Computed values

substitutional Ru on the Ta site 0.6 Å below the N-terminated ε-TaN(10-11) surface was studied in BEEF-vdW on rescaled rev-vdW-DF2 geometries (remark: the same calculation in rev-vdW-DF2 missed its lab check on pure metals), where its substitution energy of Ru for Ta relative to bulk Ru and bulk Ta equals 1.88 eV and its ΔE_seg (this site minus the equivalent site at 3.7 Å depth) equals -2.17 eV.

Zn in place of one Ti atom 5.1 Å below the Si/Ti-terminated Ti5Si3(0001) surface was studied in rev-vdW-DF2 (remark: this method missed its lab check on pure metals), where its substitution energy of Zn for Ti relative to bulk Zn and bulk Ti equals 1.74 eV.

a single S_Si substitution 5.1 Å below the Si-terminated (021) surface of C49-TiSi2 (axes a < c < b) was studied in BEEF-vdW on rescaled rev-vdW-DF2 geometries (remark: the same calculation in rev-vdW-DF2 missed its lab check on pure metals; the real surface would probably be partly covered by its own adatoms), where its S_Si defect formation energy with chemical potentials from gas-phase H2S minus H2 for S and the elemental solid for Si equals 0.69 eV.

Within BEEF-vdW on rescaled rev-vdW-DF2 geometries, Zr in place of one Si atom in the top plane of the Si-terminated PtSi(011) surface (axes b < a < c) (remark: the same calculation in rev-vdW-DF2 missed its lab check on pure metals) is found to have a substitution energy of Zr for Si relative to bulk Zr and bulk Si of 0.19 eV and a ΔE_seg (this site minus the equivalent site at 5.1 Å depth) of -0.14 eV.